DFT results

[r2SCAN+rVV10] SrPb2O2Cl2 [C2/m, #12], 2D form, 1 layer: calculated lowest direct bandgap = 3.548 eV
[HSE06 hybrid DFT] sodium lithium zinc oxide (NaLiZnO2) [C2/m, #12]: calculated lowest direct bandgap = 3.419 eV
[HSE06 hybrid DFT] cesium gold phosphide (CsAu2P) [Cmcm, #63], (110) surface plane, 8.7 Å film: calculated lowest direct bandgap = 1.482 eV
[HSE06 hybrid DFT] cadmium zinc oxide (Cd5ZnO6) [C2/m, #12], (010) surface plane, 14.7 Å film: calculated lowest direct bandgap = 0.699 eV
[HISS] SrNiF6 [R-3m], (11-20) surface, 3.6 Å film: calculated lowest direct bandgap = 5.264 eV
[HSE12s] Ga2SSe2 [Cm, #8]: calculated lowest direct bandgap = 1.813 eV
[DFT (PBEsol)] GeO2, (001)-oriented film, about 10 Å thick: calculated lowest direct bandgap = 2.058 eV
[PBEsol+D3(BJ)] GaAl4P4As [Imm2], (100) surface, 7.8 Å film: calculated lowest direct bandgap = 1.311 eV
[HSE06 hybrid DFT] rubidium thallium fluoride (RbTl2F7) [Cmmm, #65], (100) surface plane, 10.3 Å film: calculated lowest direct bandgap = 4.192 eV
[HSE06 hybrid DFT] (100)-oriented HfGeS surface [P4/nmm, #129], 7.2 Å film (remark: doubtful): calculated lowest direct bandgap = 0.744 eV
[HSE06 hybrid DFT] InAlSe2 [P-1], (110) surface, 14.1 Å film: calculated lowest direct bandgap = 1.692 eV
[HSE06 hybrid DFT] (11-20)-oriented In4N3As surface [P3m1, #156], 3.7 Å film: calculated lowest direct bandgap = 2.312 eV
[HSE06 hybrid DFT] Pb2HgO2Cl2 [C2/m, #12]: calculated lowest direct bandgap = 3.730 eV
[HSE06+D3] AuAsTe [Pca2_1, #29], 2D form, 2 layers: calculated lowest direct bandgap = 0.990 eV
[HSE12+SOC] ZnSbI [Cmcm], sheet, 2 layers: calculated lowest direct bandgap = 1.513 eV
[HSEsol] YGaN2 [P3m1], (11-20) surface, 7.0 Å film: calculated lowest direct bandgap = 2.474 eV
[r2SCAN+SOC] rubidium potassium sodium antimonide (RbKNaSb) [P-3m1, #164]: calculated lowest direct bandgap = 0.629 eV
[BEEF-vdW] Bi3Sb3S4Te5 [P1, #1], 2D form, 1 layer: calculated lowest direct bandgap = 1.111 eV
[DFT-LDA] ordered YOBr0.5I0.5 [P4mm, #99], 2D form, 1 layer: calculated lowest direct bandgap = 3.748 eV
[TASK] (001)-oriented ScAsSe surface [Pnma, #62], 13.6 Å film: calculated lowest direct bandgap = 0.940 eV
[SCAN+rVV10] BaTiS4 [C2/c], (001) surface, 13.9 Å film: calculated lowest direct bandgap = 1.709 eV
[HSE06 hybrid DFT] lithium lanthanum silver phosphide (LiLaAg2P2), (10-10)-oriented film, about 15 Å thick (on the ordered crystal's own axes), with Cu for the outermost Ag: calculated lowest direct bandgap = 0.875 eV
[vdW-DF] Pb2SnSSe2 [Imm2, #44]: calculated lowest direct bandgap = 0.237 eV
[HSE06 hybrid DFT] beryllium zinc telluride (BeZnTe2) [P3m1, #156]: calculated lowest direct bandgap = 2.748 eV, orientationally averaged effective hole mass (harmonic average) = 0.325 mₑ
[r2SCAN meta-GGA] Hg2SiTe4 [I-42m, #121]: calculated lowest direct bandgap = 1.029 eV
[DFT-LDA] yttrium sulfide (YS2) [P2_1/c, #14] (remark: doubtful: the gap is so narrow that the bands may be crossed or inverted): calculated lowest direct bandgap = 0.812 eV
[HSE12s] InB3N4 [P3m1], (11-20) surface, 6.9 Å film: calculated lowest direct bandgap = 1.167 eV
[DFT-LDA] cesium magnesium thallium chloride (CsMgTlCl6) [P312, #149], (11-20) surface plane, 9.9 Å film: calculated lowest direct bandgap = 1.721 eV
[HSE06 hybrid DFT] In4AlP2Sb3 [Imm2], (010) surface, 4.4 Å film: calculated lowest direct bandgap = 1.019 eV
[r2SCAN+SOC] (100)-oriented SrLa2S2F4 surface [I4/mmm, #139], 6.0 Å film: calculated lowest direct bandgap = 1.939 eV
[HSE06 hybrid DFT] (11-20)-oriented RbBrF6 surface [R-3m, #166], 11.7 Å film: calculated lowest direct bandgap = 5.258 eV
[DFT (PBEsol)] magnesium lead selenide (MgPbSe2) [C2/m, #12]: calculated lowest direct bandgap = 1.117 eV